{"formula": "ordered In₀.₇₅Ga₀.₂₅Te", "case": "nanosheet, uniaxial Δa/a0 = +1.5% at fixed transverse dimensions, with a the shortest lattice vector", "xc": "HSE06@PBE", "electron affinity [eV]": 3.90}
{"formula": "ordered SnSe₀.₅Te₀.₅", "case": "nanosheet, -1.2% in-plane biaxial strain", "xc": "HSE", "electron affinity [eV]": 3.41}
{"formula": "Ga₄TeSeS₂", "case": "nanosheet", "xc": "HSE06+D3(BJ)", "remark": "doubtful", "electron affinity [eV]": 3.60}
{"formula": "ordered GeSe₀.₅Te₀.₅", "case": "nanosheet, +1.5% in-plane biaxial strain", "xc": "r²SCAN", "remark": "doubtful: it relaxed to a cell whose proportions differ from the given one's by over 8%", "electron affinity [eV]": 3.51}